According to HISS, a film, in (0001) orientation, of Sc2Ni6Si (about 11 Å thick (on the ordered crystal's own axes), with Pt for the outermost Ni) has a calculated electronic band gap of 0.00 eV.
According to HSE06+D3(BJ), AlGaS2I2 (Pc) has a calculated electronic band gap of 2.09 eV.
At the DFT (PBEsol) level, the (010) surface of Al4GaP3As2 (Cm) (5.9 Å film) shows a calculated electronic band gap of 0.28 eV.
At the HISS+SOC level, SrPdSb(11-20) surface (P-6m2) (4.5 Å film) shows a calculated electronic band gap of 0.00 eV.
According to rVV10, Ta4Pt (P-1) has a calculated electronic band gap of 0.00 eV.
According to SOGGA, the (110) surface of Cr5Ir (P4/mmm) (4.0 Å film) has a calculated electronic band gap of 0.00 eV.
According to HISS, Tl3In2I5(100) surface (C2/m) (14.0 Å film) (remark: doubtful: the cells may differ in a second way, such as a distortion that only some of them made, so their differences needn't come from the stated change) has a calculated electronic band gap of 2.81 eV.
According to MGGAC, the (11-20) surface of AgCrTe2 (R-3m) (3.9 Å film) has a calculated electronic band gap of 0.00 eV.
At the hybrid DFT (HSE06) level, TiSiSb(100) surface (P4/nmm) (5.4 Å film) shows a calculated electronic band gap of 0.00 eV.
At the GAM level, a film, in (001) orientation, of Y2GeSb (about 8 Å thick (on the ordered crystal's own axes), with Lu for the outermost Y) shows a calculated electronic band gap of 0.00 eV.
At the hybrid DFT (HSE06) level, Ni3Ti-type TiPt3 shows a calculated electronic band gap of 0.00 eV.
At the DD-r2SCANH level, LiBaBiI3Cl3 (P1) shows a calculated electronic band gap of 4.06 eV.
According to hybrid DFT (HSE06), YbCeSe3(100) surface (Cmcm) (8.0 Å film) has a calculated electronic band gap of 0.45 eV.
At the DFT (r2SCAN) level, Ag2Cu2In(11-20) surface (R-3m) (10.1 Å film) shows a calculated electronic band gap of 0.00 eV.
At the DFT (PBEsol) level, W4Mo2C3(010) surface (Cm) (18.0 Å film) shows a calculated electronic band gap of 0.00 eV.
At the DFT (PBEsol) level, the (0001) surface of Co2Sn3 (P63/mmc) (6.3 Å film) shows a calculated electronic band gap of 0.00 eV.